DFT results

Compound & Space group & Method & Remark & Result \\
\hline
BaHgF$_{4}$ & #123 & r2SCAN+D3(BJ) & doubtful & direction-averaged hole mass m$_{h}$ (harmonic mean) 2.112 m_0 \\
TiSiC2 & R3m & DFT-PBEsol & - & direction-averaged hole mass m$_{h}$ (harmonic mean) 1.358 m_0; isotropic shear modulus μ (Hill approximation) 63.90 GPa; E$_{Hill}$ 172.3 GPa; C$_{11}$ 349.8 GPa; C$_{12}$ 113.7 GPa \\
MgLaLuSiO$_{6}$ & #146 & DFT-PBEsol & doubtful & direction-averaged hole mass m$_{h}$ (harmonic mean) 1.735 m_0 \\
As4O7 & P-1 & DFT (r2SCAN) & doubtful: two programs disagree under PBEsol & direction-averaged hole mass m$_{h}$ (harmonic mean) 2.761 m_0 \\
KIF6 & R-3 & DFT (r2SCAN) & - & direction-averaged hole mass m$_{h}$ (harmonic mean) 4.179 m_0 \\
ScIn$_{3}$O$_{6}$ & #146 & DFT (r2SCAN) & doubtful & direction-averaged hole mass m$_{h}$ (harmonic mean) 1.947 m_0 \\
PbZn3Hg2S5Se & Cm & r2SCAN+rVV10 & doubtful & direction-averaged hole mass m$_{h}$ (harmonic mean) 0.637 m_0 \\
RbTlI2 & R3m & DFT (LDA) & - & direction-averaged hole mass m$_{h}$ (harmonic mean) 1.388 m_0 \\
YCuSnS3 & P21/m & DFT (r2SCAN) & - & direction-averaged hole mass m$_{h}$ (harmonic mean) 0.801 m_0; isotropic shear modulus μ (Hill approximation) 22.70 GPa; E$_{Hill}$ 58.04 GPa; Poisson's ratio (Voigt–Reuss–Hill average) 0.278; v$_{L}$ (polycrystal) 4.005 km s⁻¹ \\
Ba3Sr3B2P2O6 & P-6m2 & r2SCAN+D3(BJ) & doubtful & direction-averaged hole mass m$_{h}$ (harmonic mean) 0.973 m_0 \\
RbHSe & #11 & rSCAN & - & direction-averaged hole mass m$_{h}$ (harmonic mean) 0.977 m_0 \\
CuNb$_{2}$O$_{6}$ & #2 & DFT (r2SCAN) & not the ground state; doubtful & direction-averaged hole mass m$_{h}$ (harmonic mean) 1.264 m_0 \\
BaSF$_{6}$ & #5 & DFT-PBEsol & doubtful & direction-averaged hole mass m$_{h}$ (harmonic mean) 4.345 m_0 \\
InGaAl2P2Sb2 & P2 & DFT (LDA) & - & direction-averaged hole mass m$_{h}$ (harmonic mean) 0.182 m_0; maximum zone-centre vibrational frequency of the computational cell 383.0 cm⁻¹; enthalpy of mixing ΔH$_{mix}$ from the P2221 end members InAlPSb and GaAlPSb 6.006 meV per atom \\
LuScS$_{2}$BrCl & #25 & r2SCAN+D3(BJ) & doubtful & direction-averaged hole mass m$_{h}$ (harmonic mean) 0.651 m_0 \\
CdZn$_{4}$S$_{2}$Te$_{3}$ & #160 & DFT-PBEsol & - & direction-averaged hole mass m$_{h}$ (harmonic mean) 0.202 m_0; isotropic shear modulus μ (Hill approximation) 23.45 GPa; E$_{Hill}$ 61.69 GPa; C$_{11}$ 92.00 GPa; C$_{12}$ 38.83 GPa \\